NaMgCl3 (space group R-3) / r²SCAN+rVV10 / theoretical density: 2.29 g cm⁻³ / energy above the convex hull of competing phases: 5 meV per atom / cohesive energy (E_coh): 3.57 eV per atom
Y2ScRu2 (space group I4/mmm) / DFT (r2SCAN) / theoretical density: 6.62 g cm⁻³ / energy above the convex hull of competing phases: 27 meV per atom / cohesive energy (E_coh): 5.36 eV per atom / total DOS at the Fermi energy: 0.51 per eV per atom
IrPdCu6 (space group Fm-3m) / DFT (r2SCAN) / theoretical density: 11.47 g cm⁻³ / cohesive energy (E_coh): 4.32 eV per atom / total DOS at the Fermi energy: 0.633 per eV per atom
TbAl2C2H (space group R-3m) / DFT (r2SCAN) / theoretical density: 5.31 g cm⁻³ / energy above the convex hull of competing phases: 66 meV per atom
Ag2Cr2O7 (space group P-1) / r²SCAN+U / theoretical density: 4.74 g cm⁻³ / energy above the convex hull of competing phases: -8 meV per atom [observed: density = 4.77 g/cm³ (298 K)]
LaUSe2 (space group R-3m) / DFT (r2SCAN) / theoretical density: 8.16 g cm⁻³ / energy above the convex hull of competing phases: 10 meV per atom / cohesive energy (E_coh): 5.45 eV per atom / total DOS at the Fermi energy: 0.68 per eV per atom
PtBe (space group P213) / DFT (r2SCAN) / theoretical density: 14.34 g cm⁻³ / cohesive energy (E_coh): 5.39 eV per atom / total DOS at the Fermi energy: 0.281 per eV per atom
ThTe2 (thorium ditelluride) (space group Immm) / r²SCAN+rVV10 / theoretical density: 8.43 g cm⁻³ / energy above the convex hull of competing phases: 10 meV per atom / cohesive energy (E_coh): 5.23 eV per atom / total DOS at the Fermi energy: 0.22 per eV per atom
RbBaBiF6 (space group P-6) / DFT (r2SCAN) / theoretical density: 6.14 g cm⁻³ / energy above the convex hull of competing phases: 19 meV per atom / cohesive energy (E_coh): 4.38 eV per atom
SrLaCuO4 (space group I4mm), no spin / DFT (r2SCAN) / theoretical density: 6.41 g cm⁻³ / cohesive energy (E_coh): 5.47 eV per atom / total DOS at the Fermi energy: 0.252 per eV per atom
TaMo3S6 (space group Pm) / DFT (r2SCAN) / theoretical density: 6.42 g cm⁻³ / energy above the convex hull of competing phases: 49 meV per atom / cohesive energy (E_coh): 5.18 eV per atom / total DOS at the Fermi energy: 0.17 per eV per atom
Na3YCl6 (sodium yttrium chloride) (space group Fddd) / r²SCAN+rVV10 / theoretical density: 2.44 g cm⁻³ / energy above the convex hull of competing phases: 21 meV per atom / cohesive energy (E_coh): 3.91 eV per atom